Simulation summary

DFT-HSE06 gives RbMgH2F in P4/mmm an atomic volume of 14 Å3/atom. sX-LDA gives ZnMg3S3Se in R3m (+1.5% (11-20) biaxial strain, out-of-plane dimension fixed) a calculated band gap of 2.7 eV.